With HISS, we obtain for Li3NbSe3Te (R3m) a calculated smallest direct gap of 3.403 eV.

Calculations on rhombohedral BaTiF₆ (R3̄m) with r2SCAN+SOC yield a formation energy of -3.98 eV per atom.

With MACE-MPA-0 (machine-learned potential), we obtain for orthorhombic CsHO (Cmc2₁) ((001) plane strained biaxially by +3%, remaining dimensions unchanged) (remark: doubtful) a lowest optical phonon at the zone centre (negative if imaginary) of 50.26 cm⁻¹.

Calculations on LaMo2C2 (I4/mmm) with HSEsol yield a calculated band gap of 0.00 eV.

Calculations on trigonal BeCd₂Te₃ (P3m1) ((0001)-plane biaxial strain: +2.4%) with PBEsol+D3(BJ) yield an energy relative to the unstrained cell of 7.668 meV/atom and a mean in-plane stress, positive in tension of 1.819 GPa.

With SOGGA11, we obtain for orthorhombic NbZr₃N₄ (Pmmm) a calculated band gap of 0.00 eV.

With r2SCAN meta-GGA, we obtain for rhombohedral InGaZnO₄ (R3m) (under uniaxial strain of -1.5% in the [112̄0] direction) a calculated band gap of 1.74 eV. Measurements on unstrained InGaZnO4 (R-3m) find a band gap of 3.5 eV (single crystal).

Calculations on tetragonal Ti₂RuZn (P4/mmm) (under uniaxial strain of +2% in the [001] direction) with MS1 yield a density of states within about 0.2 eV of the Fermi level of 0.391 states/eV per atom, a mean Fermi velocity of 3.082 10⁵ m/s, an energy relative to the unstrained cell of 1.840 meV/atom and a uniaxial stress, positive in tension of 2.153 GPa.

Calculations on hexagonal Mg₃BN₃ (P6₃/m) with DFT (PBEsol) yield a static dielectric constant of 12.3.

With HSEsol, we obtain for monoclinic PbSb₂O₆ (C2/m) a calculated smallest direct gap of 3.744 eV, a hole mass (harmonic mean over directions) of 1.124 m_e, a shear modulus (Hill average) of 47.53 GPa, a Young's modulus (Hill average) of 122.8 GPa, a Poisson's ratio (Hill average) of 0.292 and a longitudinal speed of sound in a polycrystal of 4.882 km/s.

Calculations on KNaMg2Si4O10F2 (C2/m) (-4.5% uniaxial strain along [100]) with r2SCAN meta-GGA yield an energy relative to the unstrained cell of 16.70 meV/atom and a uniaxial stress, positive in tension of -9.569 GPa.

With HISS+SOC, we obtain for orthorhombic KO₂Cl (Cmcm) a calculated band gap of 4.89 eV.

With r2SCAN meta-GGA, we obtain for orthorhombic Ca₂CdZnTe₂Se₂ (Pmm2) a volume of 33.7 Å³ per atom.

Calculations on orthorhombic Nb₃CN₂ (Ima2) with SevenNet-0 (machine-learned potential) yield a lowest optical phonon at the zone centre (negative if imaginary) of 69.31 cm⁻¹.

With DFT-LDA, we obtain for rhombohedral Mg₄GeSn (R3̄m) a volume of 22.7 Å³ per atom.

Calculations on SrAgAsO4 (Cmcm) with r2SCAN meta-GGA yield a volume of 15.2 Å³ per atom.